DFT results

According to rev-vdW-DF2, SiI on Mo(321) has a net QTAIM charge on the adsorbate of -0.42 e, an adsorbate-induced work function change, one adsorbate per 1.11 nm² of 0.39 eV and a highest adsorbate normal-mode frequency (harmonic approximation) of 437 cm-1.

According to r2SCAN+rVV10, AlMe2Cl adsorbed on bare Ir(111) (coverage 0.98 per nm², intact) (remark: partly dissociated, with a bond stretched by over 18%) has a net atoms-in-molecules (Bader) charge on the adsorbate of 0.66 e and an adsorption-induced work function change of -0.52 eV.

According to rev-vdW-DF2, Al(C2H5)Cp adsorbed on Al/Ir-terminated IrAl(110) has a net QTAIM charge on the adsorbate of 0.29 e, an adsorbate-induced work function change, one adsorbate per 1.02 nm² of -0.89 eV and a highest adsorbate normal-mode frequency (harmonic approximation) of 3069 cm-1.

According to r2SCAN+rVV10, TiCl4 adsorbed on bare Rh(111) (coverage 1.01 per nm², intact) has a net atoms-in-molecules (Bader) charge on the adsorbate of -0.52 e and an adsorption-induced work function change of -0.25 eV.

At the r2SCAN+rVV10 level, RuCpEt(CO)2 adsorbed on TiN(111), with a full layer of O in the places of the next N, and H on one O in three (molecularly adsorbed at 1.08 per nm²) (remark: an idealized termination) shows a net atoms-in-molecules (Bader) charge on the adsorbate of 0.04 e and an adsorption-induced work function change of -0.47 eV.

At the r2SCAN+rVV10 level, SiF4 on the siloxane-terminated α-quartz SiO2(0001) surface (molecularly adsorbed at 0.70 per nm²) shows a net atoms-in-molecules (Bader) charge on the adsorbate of -0.01 e and a shift in the local vacuum level above the surface upon adsorption of 0.05 eV.

According to r2SCAN+rVV10, WCl6 adsorbed on bare Si(100), with buckled dimers (p(2×2)) (coverage 0.85 per nm², intact) (remark: partly dissociated, with a bond stretched by over 18%; at best metastable, as a reacted form is lower in r2SCAN+rVV10) has a net atoms-in-molecules (Bader) charge on the adsorbate of -1.62 e, a shift in the local vacuum level above the surface upon adsorption of 0.38 eV and an adsorbate spin magnetic moment from Hirshfeld partitioning (absolute value) of 2.01 μB.

According to r2SCAN+rVV10, BCl3 adsorption complex on hydroxylated m-HfO2(-111) (2.3 terminal OH/nm², 2.3 bridging OH/nm², 2.3 H2O/nm²) (molecularly adsorbed at 0.76 per nm²) (remark: partly dissociated, with a bond stretched by over 18%; a bond of the surface opens) has a net atoms-in-molecules (Bader) charge on the adsorbate of 0.04 e and a shift in the local vacuum level above the surface upon adsorption of 0.45 eV.